cubic Li<sub>2</sub>O [Fm-3m], -0.5% uniaxial deformation along [001]
functional: HSE06+BSE
binding energy E<sub>bind</sub> of the lowest momentum-direct exciton: 0.969 eV
energy of the first bright exciton: 6.128 eV
refractive index at 589 nm including excitonic effects: 1.828
experimental value: unstrained Li2O (Fm-3m): refractive index 1.644 (at 589.3 nm, 293 K)

hexagonal CuRu<sub>2</sub> [P6<sub>3</sub>/mmc]
functional: DFT-r2SCAN
N(E) within ~0.2 eV of E<sub>F</sub>: 1.116 states/eV per atom
free-carrier plasma energy averaged over all directions: 6.881 eV
basal-plane Drude plasma energy ħω_p: 7.420 eV
unscreened plasma frequency along c: 5.653 eV
ρ × λ (directional average): 5.289 10⁻¹⁶ Ω m²
ρ<sub>0λ</sub> within the basal plane: 4.498 10⁻¹⁶ Ω m²

rhombohedral GaCdPdBa [R3m], -1% uniaxial deformation along [0001]
functional: DFT-r2SCAN
lowest Γ-point phonon frequency excluding acoustic modes (imaginary reported as negative): 63.40 cm-1

BaSr8As6 [R-3]
functional: DFT-PBEsol
lattice constant a: 9.081 Å
lattice constant c: 20.22 Å
calculated density: 4.442 g/cm3
mean nearest-neighbour distance: 3.127 Å

Li4AgCl5 [R3m], -2% uniaxial strain along [1-100]
functional: evGW0@r2SCAN
theoretical bandgap: 5.48 eV

orthorhombic Au<sub>2</sub>Pd<sub>3</sub>Zr [Cmmm]
functional: DFT-PBEsol
volume per atom: 16.1 Å^3/atom

rhombohedral InLuB<sub>2</sub>O<sub>6</sub> [R-3]
functional: OFR2
CBM effective mass: 0.52 mₑ

triclinic Cd<sub>2</sub>Hg<sub>2</sub>Se<sub>2</sub>TeS [P1]
functional: DFT (LDA)
volume per atom: 27.5 Å^3/atom

tetragonal AgLa<sub>5</sub>S<sub>8</sub> [I-4]
functional: DFT-HSE06
theoretical bandgap: 2.46 eV

monoclinic Ta<sub>2</sub>Y<sub>3</sub>La<sub>2</sub>O<sub>12</sub> [C2/m]
functional: SevenNet-l3i5 (machine-learned potential)
K<sub>0</sub>: 143 GPa

tetragonal Al<sub>2</sub>GaSb<sub>3</sub> [I-4m2], pressurized to 1 GPa
functional: DFT-r2SCAN
lowest Γ-point phonon frequency excluding acoustic modes (imaginary reported as negative): 62.08 cm-1
average lattice thermal conductivity at 300 K: 41.84 W/mK
300 K lattice thermal conductivity (LTC) transverse to the c axis: 44.07 W/mK
isotropic average of the lattice thermal conductivity tensor at 300 K in the absence of isotopic disorder: 42.79 W/mK

orthorhombic Sc<sub>3</sub>SbSe<sub>2</sub> [Immm], pressurized to 0.5 GPa
functional: DFT-r2SCAN
lowest Γ-point phonon frequency excluding acoustic modes (imaginary reported as negative): 76.98 cm-1